## LiBH4 [F-43m]
rev-vdW-DF2 results
total magnetic moment per atom: 0.00 Bohr magnetons per atom

## Na5Co2Al3O10 [C2/m]
r2SCAN+rVV10 results
total magnetic moment per atom: 0.00 Bohr magnetons per atom